Simulation summary

With r2SCAN, we obtain for Co substituting for Ta at the unstable stacking fault for 1/2[1-11] slip on (110) in Ta (Im-3m, no. 229) a magnetic moment of the cobalt atom on the lattice site closest to the fault of 1.32 μ_B and a μ(Co) far from the fault of 1.40 μ_B.